Simulation summary

When V_S in BiSbS3 (space group Pnma) (site 4c at 0.32 0.25 0.21) is calculated with HSE06 (remark: further charges may be stable), the transition level above valence band (+2/0) is 1.17 eV and the transition level below conduction band (+2/0) is 0.69 eV.
When La_Ca in CaY2S4 (space group Pnma) is calculated with r2SCAN with HSE06 band edges (remark: further charges may be stable), the transition level above valence band (+1/0) is 2.43 eV and the transition level below conduction band (+1/0) is 0.03 eV.
When N_Te in ZnIn2Te3Se (space group P1) (site 1a at 0.39 0.36 0.73) is calculated with DD-RSH-CAM (remark: further charges may be stable), the transition level above valence band (0/-1) is 0.70 eV and the transition level below conduction band (0/-1) is 1.20 eV.
We ran HSE06 on Li_Ca in Ca9CdO10 (space group C2/m) (site 2a at 0 0 0) (remark: further charges may be stable) and found that its transition level above valence band (+1/0) is 0.22 eV, its transition level below conduction band (+1/0) is 4.87 eV, its transition level above valence band (0/-1) is 0.66 eV and its transition level below conduction band (0/-1) is 4.43 eV.